PET-OMAD-S (machine-learned potential) gives a sheet of Ga2TeS a mean in-plane stiffness (2D Young's modulus) of 57.43 N/m.

DFT (PBEsol) gives a freestanding sheet of vanadium(III) chloride a mean in-plane stiffness (2D Young's modulus) of 23.50 N/m and a largest atomic spin magnetic moment of 1.885 μ_B.

DFT (PBE) gives a sheet of Hf3SnSe2S6 (remark: doubtful: the smearing may have much effect on the result) a mean in-plane stiffness (2D Young's modulus) of 59.10 N/m.

DFT (LDA) predicts that a freestanding sheet of tin diselenide has a mean in-plane stiffness (2D Young's modulus) of 63.11 N/m.

DFT (r2SCAN) gives a freestanding sheet of H₄MgMnO₄ (remark: not the ground state) a mean in-plane stiffness (2D Young's modulus) of 57.38 N/m and a largest atomic spin magnetic moment of 4.555 μ_B.

DFT (PBEsol) gives a freestanding sheet of C₅Si₃ (remark: doubtful) a mean in-plane stiffness (2D Young's modulus) of 184.4 N/m.

DFT (PBE) gives a freestanding sheet of B₄NP₃ a mean in-plane stiffness (2D Young's modulus) of 152.3 N/m.

DFT (LDA) gives a sheet of SnSeS a mean in-plane stiffness (2D Young's modulus) of 67.49 N/m.